Computed values

* interstitial hydrogen in amorphous InGaZnO<sub>4</sub> quenched at 270 K/ps, 168-atom cell, configuration 8, Fermi energy at the conduction band edge, ½H<sub>2</sub> reference: HSE06 (remark: a learned potential made the glass; not checked against measurements; includes a lasting rearrangement of the glass) defect formation energy at the lowest-energy site (q = -1, OH beside two trapped electrons) -0.34 eV